Calculated properties

Compound; Space group; System; Theory; Result
Ni3P2 (nickel phosphide); No. 127; pressure: 6 GPa; HSE06; density of states within about 0.2 eV of the Fermi level 0.172 states/eV per atom
MoSnS2Se2; No. 12; -; HSE06; density of states within about 0.2 eV of the Fermi level 0.306 states/eV per atom
In4C3; R-3m; +1.5% uniaxial strain along [11-20]; r2SCAN; "density of states within about 0.2 eV of the Fermi level 0.024 states/eV per atom; energy relative to the unstrained cell 1.786 meV/atom; uniaxial stress, positive in tension 2.330 GPa"
CrCo2Ge (chromium cobalt germanide); No. 123; -; PBEsol; "density of states within about 0.2 eV of the Fermi level 0.507 states/eV per atom; mean Fermi velocity 2.407 10⁵ m/s; spin polarisation near the Fermi level 92.83 %; largest spin moment on one atom 1.959 μB"
Mg-Sn compound Mg4Sn3; No. 71; pressure: 2 GPa; HSE06; density of states within about 0.2 eV of the Fermi level 0.310 states/eV per atom
CuBrI; No. 36; pressure: 4 GPa; PBEsol+D3(BJ); density of states within about 0.2 eV of the Fermi level 1.339 states/eV per atom
Mn5Si2Al; No. 139; lattice fixed to that of Mn5Ga2Al; HSE06; "density of states within about 0.2 eV of the Fermi level 0.464 states/eV per atom; spin polarisation near the Fermi level -33.31 %; largest spin moment on one atom 3.653 μB"
CsCl-type VRu; -; pressure: 12 GPa; HSE06; "density of states within about 0.2 eV of the Fermi level 1.127 states/eV per atom; mean Fermi velocity 4.156 10⁵ m/s"